[r2SCAN+rVV10] Cs₂OTe₂ (space group Cc, No. 9), (010) slab: γ_surf = 0.22 J/m2
[r2SCAN meta-GGA] Bi₆PbO₁₂ (space group P1̄, No. 2), (1̄11) slab: γ_surf = 0.38 J/m2
[r2SCAN meta-GGA] NiSmC₂ (space group Amm2, No. 38), (111) slab, NSP calculation: γ_surf = 1.42 J/m2
[r2SCAN meta-GGA] TcReB₄ (space group Pmma, No. 51), (011) slab: γ_surf = 3.23 J/m2
[r2SCAN+U] iron antimonate (space group I4₁md, No. 109), (100) slab: γ_surf = 1.16 J/m2
[r2SCAN meta-GGA] FeAsP (space group Pmn2₁, No. 31), (110) slab, NSP calculation: γ_surf = 1.54 J/m2
[r2SCAN+rVV10] Ir₄Sb₉As₃ (space group R3, No. 146), (123̄2) slab (remark: may be polar): γ_surf = 1.34 J/m2
[r2SCAN meta-GGA] Nb₂BaNaO₆ (space group Fm3̄m, No. 225), (110) slab: γ_surf = 1.35 J/m2
[r2SCAN+rVV10] ZnCd₄Te₅ (space group R3m, No. 160), (112̄0) slab: γ_surf = 0.36 J/m2
[r2SCAN+rVV10] SnGa₂MgAs₄ (space group I4̄2m, No. 121), (102) slab: γ_surf = 0.79 J/m2
[r2SCAN meta-GGA] ZnMgS₂ (space group I4̄2d, No. 122), (101) slab: γ_surf = 0.80 J/m2
[r2SCAN meta-GGA] IrRhCa (space group Cmcm, No. 63), (001) slab: γ_surf = 1.59 J/m2